{"compound": "NiAs-type MgTe", "space_group": "P63/mmc, hexagonal", "system": "antimony replacing tellurium (SbTe)", "method": "r2SCAN+rVV10, against HSE06's band edges", "depth of the defect's deepest level from the nearer band edge [eV]": 0.54, "acceptor level position above Ev [eV]": 0.54, "classical carrier capture barrier ΔEb [eV]": 0.20, "acceptor-related photoluminescence band maximum ħω_max [eV]": 0.57}
{"compound": "tetragonal KLiSe", "space_group": "P4/nmm, tetragonal", "system": "arsenic replacing selenium (AsSe)", "method": "r2SCAN+rVV10, against HSE06's band edges", "depth of the defect's deepest level from the nearer band edge [eV]": 1.62, "donor ionization energy [eV]": 3.26, "dopant acceptor ionization energy EA − EV [eV]": 1.62}
{"compound": "beta-quartz SiO2", "system": "boron replacing silicon (BSi)", "method": "r2SCAN, against HSE06's band edges", "depth of the defect's deepest level from the nearer band edge [eV]": 3.23, "acceptor level position above Ev [eV]": 3.23, "classical carrier capture barrier ΔEb [eV]": 0.36, "acceptor-related photoluminescence band maximum ħω_max [eV]": 1.86}
{"compound": "tetragonal LuBiO4", "space_group": "P4/nbm, tetragonal", "system": "nickel interstitial defect (Ni_i)", "method": "r2SCAN, against HSE06's band edges", "depth of the defect's deepest level from the nearer band edge [eV]": 0.50}
{"compound": "rhombohedral ZnGaAsS", "space_group": "R3m, rhombohedral", "system": "lithium replacing gallium (LiGa)", "method": "r2SCAN, against HSE06's band edges", "depth of the defect's deepest level from the nearer band edge [eV]": 0.60}
{"compound": "cubic PdP4F12", "space_group": "I-43m, cubic", "system": "hydrogen interstitial defect (H_i)", "method": "r2SCAN+rVV10, against HSE06's band edges", "depth of the defect's deepest level from the nearer band edge [eV]": 2.57, "donor ionization energy [eV]": 3.42, "acceptor level position above Ev [eV]": 2.57, "formation energy of interstitial H⁺ with the Fermi level at the valence band maximum [eV]": 0.00}
{"compound": "cubic La3Al5O12", "space_group": "Ia-3d, cubic", "system": "zinc interstitial defect (Zn_i)", "method": "r2SCAN, against HSE06's band edges", "depth of the defect's deepest level from the nearer band edge [eV]": 1.08}
{"compound": "n = 2 Ruddlesden–Popper Sr3Ti2O7", "system": "magnesium replacing titanium (MgTi)", "method": "r2SCAN, against HSE06's band edges", "depth of the defect's deepest level from the nearer band edge [eV]": 0.81}
{"compound": "monoclinic BeSiAsP", "space_group": "Cc, monoclinic", "system": "zinc replacing silicon (ZnSi)", "method": "r2SCAN, against HSE06's band edges", "depth of the defect's deepest level from the nearer band edge [eV]": 0.52}
{"compound": "monoclinic Cu2SiS3", "system": "phosphorus replacing sulfur (PS)", "method": "r2SCAN, against HSE06's band edges", "depth of the defect's deepest level from the nearer band edge [eV]": 1.15, "acceptor level position above Ev [eV]": 1.15, "classical carrier capture barrier ΔEb [eV]": 2.92, "acceptor-related photoluminescence band maximum ħω_max [eV]": 1.19}
{"compound": "triclinic Ca2Bi10O17", "space_group": "P1, triclinic", "system": "copper interstitial defect (Cu_i)", "method": "r2SCAN+rVV10, against HSE06's band edges", "depth of the defect's deepest level from the nearer band edge [eV]": 1.47, "donor ionization energy [eV]": 0.75, "acceptor level position above Ev [eV]": 2.72}
{"compound": "Cd2ZnTe3", "space_group": "Cc", "system": "Na on Cd's site", "method": "a hydrogen-like model (on r2SCAN+rVV10's band mass)", "remark": "a hydrogen-like estimate", "depth of the defect's deepest level from the nearer band edge [eV]": 0.05, "dopant acceptor ionization energy EA − EV [eV]": 0.05}
{"compound": "MgHg4S5", "space_group": "I-4m2", "system": "interstitial Fe", "method": "r2SCAN+rVV10, against HSE06's band edges", "depth of the defect's deepest level from the nearer band edge [eV]": 0.13}
{"compound": "4H-SiC", "space_group": "P63mc", "system": "Zn on Si's site", "method": "r2SCAN, against HSE06's band edges", "depth of the defect's deepest level from the nearer band edge [eV]": 1.47}
{"compound": "monoclinic Na3GaSe3", "space_group": "P21/c, monoclinic", "system": "arsenic replacing selenium (AsSe)", "method": "r2SCAN+rVV10, against HSE06's band edges", "depth of the defect's deepest level from the nearer band edge [eV]": 1.49, "donor ionization energy [eV]": 2.51, "dopant acceptor ionization energy EA − EV [eV]": 1.49}
{"compound": "cubic Hg3CdTe4", "space_group": "P-43m, cubic", "system": "hydrogen interstitial defect (H_i)", "method": "a hydrogen-like model (on r2SCAN+rVV10's band mass)", "remark": "a hydrogen-like estimate", "depth of the defect's deepest level from the nearer band edge [eV]": 0.00, "donor ionization energy [eV]": 0.00}
{"compound": "orthorhombic BiTaO4", "space_group": "Pnna, orthorhombic", "system": "cobalt interstitial defect (Co_i)", "method": "r2SCAN, against HSE06's band edges", "depth of the defect's deepest level from the nearer band edge [eV]": 2.18}
{"compound": "tetragonal Sr2PtTiO6", "space_group": "I4/m, tetragonal", "system": "nickel interstitial defect (Ni_i)", "method": "r2SCAN, against HSE06's band edges", "depth of the defect's deepest level from the nearer band edge [eV]": 0.63}
{"compound": "tetragonal MgZn3Te4", "space_group": "I-42m, tetragonal", "system": "lithium replacing zinc (LiZn)", "method": "r2SCAN, against HSE06's band edges", "depth of the defect's deepest level from the nearer band edge [eV]": 0.14, "dopant acceptor ionization energy EA − EV [eV]": 0.14}
{"compound": "orthorhombic La3InO6", "space_group": "Cmc21, orthorhombic", "system": "iron interstitial defect (Fe_i)", "method": "r2SCAN, against HSE06's band edges", "depth of the defect's deepest level from the nearer band edge [eV]": 2.06}
{"compound": "Tl2HgSiSe4", "space_group": "I-42m", "system": "As on Se's site", "method": "r2SCAN+rVV10, against HSE06's band edges", "depth of the defect's deepest level from the nearer band edge [eV]": 0.43, "acceptor level position above Ev [eV]": 0.43}
{"compound": "rhombohedral GaAlAsP", "space_group": "R3m, rhombohedral", "system": "silver replacing aluminum (AgAl)", "method": "r2SCAN, against HSE06's band edges", "depth of the defect's deepest level from the nearer band edge [eV]": 0.86}
{"compound": "orthorhombic Sb4Se3S3", "space_group": "Pmc21, orthorhombic", "system": "aluminum interstitial defect (Al_i)", "method": "r2SCAN+rVV10, against HSE06's band edges", "depth of the defect's deepest level from the nearer band edge [eV]": 0.49}
{"compound": "triclinic Sb8Se9S3", "space_group": "P-1, triclinic", "system": "arsenic replacing selenium (AsSe)", "method": "r2SCAN+rVV10, against HSE06's band edges", "depth of the defect's deepest level from the nearer band edge [eV]": 0.64, "donor ionization energy [eV]": 0.85, "acceptor level position above Ev [eV]": 0.64, "classical carrier capture barrier ΔEb [eV]": 0.59, "acceptor-related photoluminescence band maximum ħω_max [eV]": 0.86}
{"compound": "NbFeSb half-Heusler", "system": "zirconium replacing niobium (ZrNb)", "method": "a hydrogen-like model (on r2SCAN+rVV10's band mass)", "remark": "a hydrogen-like estimate", "depth of the defect's deepest level from the nearer band edge [eV]": 0.01, "acceptor level position above Ev [eV]": 0.01}
{"compound": "cubic BaZrO3", "space_group": "Pm-3m, cubic", "system": "copper interstitial defect (Cu_i)", "method": "r2SCAN, against HSE06's band edges", "depth of the defect's deepest level from the nearer band edge [eV]": 2.34}
{"compound": "rhombohedral Sc2O3", "space_group": "R-3c, rhombohedral", "system": "cobalt interstitial defect (Co_i)", "method": "r2SCAN, against HSE06's band edges", "depth of the defect's deepest level from the nearer band edge [eV]": 2.97}
{"compound": "α-SnWO4", "system": "cobalt interstitial defect (Co_i)", "method": "r2SCAN, against HSE06's band edges", "depth of the defect's deepest level from the nearer band edge [eV]": 0.86}
{"compound": "Ca2LaAgF8", "space_group": "I4/mmm", "system": "Na on Ca's site", "method": "r2SCAN, against HSE06's band edges", "depth of the defect's deepest level from the nearer band edge [eV]": 2.24, "acceptor level position above Ev [eV]": 2.24, "classical carrier capture barrier ΔEb [eV]": 0.37, "acceptor-related photoluminescence band maximum ħω_max [eV]": 1.59}
{"compound": "monoclinic Be2Si2AsP3", "space_group": "C2, monoclinic", "system": "lithium replacing beryllium (LiBe)", "method": "a hydrogen-like model (on r2SCAN's band mass)", "remark": "a hydrogen-like estimate", "depth of the defect's deepest level from the nearer band edge [eV]": 0.06, "acceptor level position above Ev [eV]": 0.06}
{"compound": "orthorhombic Mg2SnGeN4", "space_group": "Pmn21, orthorhombic", "system": "silver interstitial defect (Ag_i)", "method": "r2SCAN, against HSE06's band edges", "depth of the defect's deepest level from the nearer band edge [eV]": 0.28}
{"compound": "triclinic In5SnSb3Te", "space_group": "P1, triclinic", "system": "zinc replacing indium (ZnIn)", "method": "a hydrogen-like model (on r2SCAN's band mass)", "remark": "a hydrogen-like estimate", "depth of the defect's deepest level from the nearer band edge [eV]": 0.01, "dopant acceptor ionization energy EA − EV [eV]": 0.01}